First-principles data

r2SCAN+rVV10 predicts that AuH2Pb4Rb3 (#115) has a density of 6.47 g/cm³, an energy above competing phases of 23 meV/atom and a cohesive energy of 2.56 eV/atom. r²SCAN gives Ge3SeS2 (Pnma) a density of 4.33 g/cm³, an energy above competing phases of 44 meV/atom and a cohesive energy of 3.58 eV/atom.